Computed values

LAK on r2SCAN geometries gives an O atom (neighbours Zn at 1.87 Å (which has 4 O), In at 2.08 Å (5 O), In at 2.16 Å (6 O), Zn at 2.32 Å (4 O); 2.36 Å from the defect) at an O vacancy holding two H (charge +1; as two H on metals; the missing O was bonded to 2 In, 1 Ga and 1 Zn; nearest metals Ga at 2.1 Å, In at 2.2 Å, Zn at 2.3 Å, In at 2.5 Å and Zn at 3.2 Å) in non-crystalline InGaZnO₄ (remark: a learned potential made the glass; the structure isn't a minimum in HSE06; this form is never the stable one in HSE06) an isotropic ¹⁷O hyperfine coupling of -57.0 MHz, a principal ¹⁷O hyperfine value (smallest in size) of -27.0 MHz, a principal ¹⁷O hyperfine value (middle in size) of -28.0 MHz and a principal ¹⁷O hyperfine value (largest in size) of -116 MHz.